Computed values

Experimentally, Ni3Fe (phase not stated) has a Debye temperature of 400 K (calorimetric, approximate value, specific heat). EAM (force field) predicts that Ni3Fe in I4/mmm has an elastic stiffness coefficient c44 of 118.8 GPa, a Poisson's ratio (Hill) of 0.309, a speed of sound (longitudinal, polycrystalline) of 5.393 km s⁻¹, a transverse acoustic velocity v_T in polycrystalline form of 2.833 km s⁻¹ and a Debye temperature from elastic constants of 422.9 K. PBEsol predicts that MgCd2O3 (magnesium cadmium oxide) in P3m1, trigonal has an elastic stiffness coefficient c44 of 19.09 GPa, a Poisson's ratio (Hill) of 0.409, a speed of sound (longitudinal, polycrystalline) of 4.901 km s⁻¹, a transverse acoustic velocity v_T in polycrystalline form of 1.927 km s⁻¹ and a Debye temperature from elastic constants of 265.4 K. PET-OMAD-S (machine-learned potential) gives Al5InP2As4 in P3m1, trigonal an elastic stiffness coefficient c44 of 30.06 GPa, a Poisson's ratio (Hill) of 0.285, a Vickers hardness H_V from an empirical formula of 5.233 GPa, a speed of sound (longitudinal, polycrystalline) of 5.583 km s⁻¹, a transverse acoustic velocity v_T in polycrystalline form of 3.059 km s⁻¹ and a Debye temperature from elastic constants of 357.9 K. r²SCAN gives Zr5Si2C3 in R-3m, rhombohedral (on the lattice of Zr5Ga2C3) an elastic stiffness coefficient c44 of 101.2 GPa, a Poisson's ratio (Hill) of 0.205, a speed of sound (longitudinal, polycrystalline) of 6.966 km s⁻¹, a transverse acoustic velocity v_T in polycrystalline form of 4.244 km s⁻¹ and a Debye temperature from elastic constants of 551.0 K. r²SCAN gives LaNiO2 (lanthanum nickel oxide) in P4/mmm, tetragonal (remark: doubtful) an elastic stiffness coefficient c44 of 47.76 GPa, a maximum local spin moment of 0.932 μ_B, a Poisson's ratio (Hill) of 0.299, a speed of sound (longitudinal, polycrystalline) of 5.951 km s⁻¹, a transverse acoustic velocity v_T in polycrystalline form of 3.189 km s⁻¹ and a Debye temperature from elastic constants of 449.5 K. PET-OMat-S (machine-learned potential) predicts that CoAgAl5 intermetallic in R3m, rhombohedral has an elastic stiffness coefficient c44 of 41.77 GPa, a Poisson's ratio (Hill) of 0.320, a speed of sound (longitudinal, polycrystalline) of 5.648 km s⁻¹, a transverse acoustic velocity v_T in polycrystalline form of 2.908 km s⁻¹ and a Debye temperature from elastic constants of 389.6 K. MACE-MPA-0 (machine-learned potential) predicts that Nb3ScC2P2 in P3m1, trigonal has an elastic stiffness coefficient c44 of 133.7 GPa, a Poisson's ratio (Hill) of 0.266, a speed of sound (longitudinal, polycrystalline) of 7.554 km s⁻¹, a transverse acoustic velocity v_T in polycrystalline form of 4.265 km s⁻¹ and a Debye temperature from elastic constants of 586.6 K. SevenNet-l3i5 (machine-learned potential) predicts that VPt3Zn2 intermetallic in P4/mmm, tetragonal has an elastic stiffness coefficient c44 of 63.97 GPa, a Poisson's ratio (Hill) of 0.356, a speed of sound (longitudinal, polycrystalline) of 4.072 km s⁻¹, a transverse acoustic velocity v_T in polycrystalline form of 1.924 km s⁻¹ and a Debye temperature from elastic constants of 264.0 K. PET-MAD-S 1.6 (machine-learned potential) predicts that GaIn5P3Sb3 in P3m1, trigonal has an elastic stiffness coefficient c44 of 22.53 GPa, a Poisson's ratio (Hill) of 0.292, a Vickers hardness H_V from an empirical formula of 3.855 GPa, a speed of sound (longitudinal, polycrystalline) of 4.072 km s⁻¹, a transverse acoustic velocity v_T in polycrystalline form of 2.208 km s⁻¹ and a Debye temperature from elastic constants of 238.4 K. MACE-MPA-0 (machine-learned potential) predicts that Nb2Os3Co in R-3m has an elastic stiffness coefficient c44 of 67.06 GPa, a Poisson's ratio (Hill) of 0.371, a speed of sound (longitudinal, polycrystalline) of 5.187 km s⁻¹, a transverse acoustic velocity v_T in polycrystalline form of 2.351 km s⁻¹ and a Debye temperature from elastic constants of 318.7 K. PET-OMat-S (machine-learned potential) predicts that Sc5Sb4Se in I4/m, tetragonal has an elastic stiffness coefficient c44 of 23.80 GPa, a Poisson's ratio (Hill) of 0.273, a speed of sound (longitudinal, polycrystalline) of 4.644 km s⁻¹, a transverse acoustic velocity v_T in polycrystalline form of 2.594 km s⁻¹ and a Debye temperature from elastic constants of 295.7 K. PET-OMat-S (machine-learned potential) predicts that NiAuCu2In8 in I4/mmm has an elastic stiffness coefficient c44 of 26.20 GPa, a Poisson's ratio (Hill) of 0.313, a speed of sound (longitudinal, polycrystalline) of 3.358 km s⁻¹, a transverse acoustic velocity v_T in polycrystalline form of 1.752 km s⁻¹ and a Debye temperature from elastic constants of 208.3 K. MACE-MPA-0 (machine-learned potential) gives Ta8Ru3Cu intermetallic in P4/mmm, tetragonal an elastic stiffness coefficient c44 of 90.16 GPa and a Poisson's ratio (Hill) of 0.375. PET-OMat-S (machine-learned potential) gives V2CrTi intermetallic in P4/mmm, tetragonal an elastic stiffness coefficient c44 of 8.88 GPa, a Poisson's ratio (Hill) of 0.443, a speed of sound (longitudinal, polycrystalline) of 5.431 km s⁻¹, a transverse acoustic velocity v_T in polycrystalline form of 1.743 km s⁻¹ and a Debye temperature from elastic constants of 247.1 K. EAM (force field) gives MgAu5Ag2 intermetallic in I4/mmm, tetragonal an elastic stiffness coefficient c44 of 44.32 GPa, a Poisson's ratio (Hill) of 0.398, a speed of sound (longitudinal, polycrystalline) of 3.422 km s⁻¹, a transverse acoustic velocity v_T in polycrystalline form of 1.407 km s⁻¹ and a Debye temperature from elastic constants of 183.8 K. PET-OMat-S (machine-learned potential) gives CaAuSb (calcium gold antimonide) in P6_3mc, hexagonal an elastic stiffness coefficient c44 of 25.51 GPa, a Poisson's ratio (Hill) of 0.276, a speed of sound (longitudinal, polycrystalline) of 3.153 km s⁻¹, a transverse acoustic velocity v_T in polycrystalline form of 1.754 km s⁻¹ and a Debye temperature from elastic constants of 197.8 K.